## diffusion of Ti along the (10-13)[1-210] symmetric tilt GB in hcp Ru
RPBE results
remark: the same calculation in r2SCAN missed its lab check
energy penalty for substitutional occupancy by Ti relative to its most stable state there: 0.00 eV
ΔE(Ti_Ru–V_Ru) vs. the lowest-energy Ti configuration there: 1.75 eV

## a free-standing (100) film of 6 cation layers cut from β (C2/m) Ga2O3, indexed on a 12.2 × 3.0 × 5.8 Å cell, 2×1 cell, bare, doped with 1 Si for Ga and 1 N for O per 35 Å² cell, dopants in the outermost cation layer
one-shot HSE06 on r2SCAN+rVV10 orbitals and geometries results
remark: the same calculation in r2SCAN+rVV10 missed its lab check
Si segregation energy relative to the slab centre (negative if favourable): 0.178 eV per Si

## SiH3CH3* → CH3* + SiH3* on Si-terminated Mo3Si(110) with 8.9 preadsorbed Si atoms/nm², surface cell area 1.35 nm²
RPBE//rev-vdW-DF2 results
remark: the surface itself rearranges; it binds differently on the clean surface
coverage-induced shift of the transition-state energy from its clean-surface value, both relative to the gas phase: 1.59 eV

## O3* dissociating to O2* + O* on Ir(111) at 2.5 Me-amd/nm², 1.61 nm² cell, Me-amd: N,N'-dimethylacetamidinate
r2SCAN+rVV10//rev-vdW-DF2 results
remark: the same calculation in rev-vdW-DF2 missed its lab check on clean surfaces' barriers; no saddle was found on the path
peak energy of the proposed reaction pathway with respect to the gaseous reactant: -3.53 eV

## hexagonal La2O3, N-vacancy pair (N(O)–V(O)), charge 0, at a 4-fold site of O and a 6-fold site of O, Cs symmetry, local vibrational mode: the only one
HSE06 at r2SCAN's lattice results
remark: its lab check passed, but had no case like this; may lie within the host's longitudinal optical band
harmonic frequency ω: 564 cm-1

## a-InGaZnO (In:Ga:Zn = 10:1:1), In atom (bonded to 5 O; 2.70 Å from the defect) at an O vacancy (charge +2; the missing O was bonded to 4 In; nearest metals In at 2.1 Å, In at 2.2 Å, In at 2.5 Å, In at 2.7 Å and In at 3.0 Å)
r2SCAN results
remark: not checked against measurements; a learned potential made the glass; includes a lasting rearrangement of the glass; without the cell's charged background, about 0.2 eV higher per unit of positive charge; with the core hole its sign may differ
initial-state In 1s core-level shift (CLS) from the mean In binding energy in the defect-free film: -0.12 eV
initial-state In 1s core-level binding energy shift relative to the same atom in the defect-free structure: -0.22 eV

## clean TiN(100) surface, one impact of a neutral 25 eV Kr atom, at normal incidence, trajectory 1.08 Å from the outermost N and 1.12 Å from Ti lying 0.2 Å below the top, 0 K substrate, depths referenced to the uppermost host atom, positive downward, negative above it
r2SCAN molecular dynamics results
remark: one trajectory, not a mean
depth of the projectile at t = 1.3 fs: -4.05 angstrom
depth of the projectile at t = 9.8 fs: -3.40 angstrom
depth of the projectile at t = 18.4 fs: -2.75 angstrom
depth of the projectile at t = 27.1 fs: -2.10 angstrom
depth of the projectile at t = 36.4 fs: -1.46 angstrom
depth of the projectile at t = 43.3 fs: -1.09 angstrom

## zero-bias MIM junction of FE Hf0.5Zr0.5O2(001) (Pca2_1) with W(110) on both sides, 8 cation planes thick, ordered alloy, bcc W strained to fit the film, abrupt single-domain model, polarization counted from cubic fluorite, with Pt in place of the metal of the electrode's first plane at its top interface, polarized toward the top interface, planes counted from the interface that the polarization points away from
r2SCAN+rVV10 results
remark: not checked against measurements; an electrode reconstructed
mean QTAIM charge of the cations in cation plane 1: 2.47 e
mean QTAIM charge of the cations in cation plane 2: 2.67 e
mean QTAIM charge of the cations in cation plane 3: 2.67 e
mean QTAIM charge of the cations in cation plane 4: 2.67 e
mean QTAIM charge of the cations in cation plane 5: 2.67 e
mean QTAIM charge of the cations in cation plane 6: 2.67 e